DFT results

We ran DFT-r2SCAN on Mg substituting for Si at the (110) twin boundary in MnP-type NiSi (1.47 solute atoms per nm²) (remark: not checked against measurements) and found that its segregation energy from the same sort of site in bulk NiSi (negative if bound) (most stable site) is -0.41 eV.